According to r²SCAN+rVV10, amorphous Ge24Te44S32 (remark: a learned potential made the glass; the alloy has partly unmixed; this method failed its lab check; its conductivities tend to be low) has a thermal conductivity at 600 K from Allen-Feldman theory of 0.135 W/m-K.